Computed values

With PBEsol, we obtain for CoCu3Al4(110) (P4/mmm) (slab thickness = 8.2 Å) a surface energy of 1.4 J/m2. Calculations on the (110) surface of CrMn2Ni (Fm-3m) (4.0 Å film) with PET-OMat-S (machine-learned potential) yield a surface energy of 2.1 J/m2. Calculations on V5MnRu4(110) (P4/mmm) (slab thickness = 8.3 Å) with r2SCAN yield a surface energy of 2.6 J/m2. With r2SCAN, we obtain for Pt4PdNi5(101) (P4/mmm) (slab thickness = 10.6 Å) (remark: doubtful: the cells may differ in a second way, such as a distortion that only some of them made, so their differences needn't come from the stated change) a surface energy of 2.1 J/m2. Calculations on CaRuO3(001) (Pnma) (slab thickness = 10.6 Å) with HSE06 (remark: doubtful: it includes the strain energy of another functional's geometry) yield a surface energy of 1.3 J/m2. With CHGNet 0.3.0 (machine-learned potential), we obtain for LaCo2(11-20) (P6/mmm) (slab thickness = 5.8 Å) a surface energy of 1.0 J/m2. Calculations on PtNi5Al6(010) (Cmmm) (slab thickness = 18.5 Å) with HSE06 (remark: doubtful: it includes the strain energy of another functional's geometry) yield a surface energy of 1.7 J/m2. Calculations on FrK2NbO4(100) (I-42m) (slab thickness = 9.7 Å) with HSE06 yield a surface energy of 0.4 J/m2. Calculations on Ga2Al2PSb3(010) (Cm) (slab thickness = 8.4 Å) with PBEsol yield a surface energy of 0.6 J/m2. With HSE06, we obtain for AuZn5(10-10) (P-62m) (slab thickness = 16.5 Å) (remark: doubtful: it includes the strain energy of another functional's geometry) a surface energy of 1.0 J/m2. Calculations on Ta4W(100) (I4/m) (slab thickness = 7.3 Å) with r²SCAN+SOC yield a surface energy of 3.2 J/m2. With vdW-DF2, we obtain for CuZnOS(11-20) (P3m1) (slab thickness = 6.6 Å) (remark: doubtful: it includes the strain energy of another functional's geometry) a surface energy of 0.5 J/m2.